DFT results

Crystal; Space group; Theory; Magnetization M [μB/atom]
AlNb₄V₃O₁₆; Pmm2; r2SCAN+U; 0.00
Ba₃Lu₂Y₂O₉; R3; r2SCAN; 0.00